Simulation summary

ordered ZnS0.25Se0.75 (#115), cadmium at the zinc position (Cd_Zn) (next to 4 Se), 1 in 16 / DD-PBE0 / computed widest gap near the Fermi level: 2.479 eV / computed gap between filled and empty levels: 2.479 eV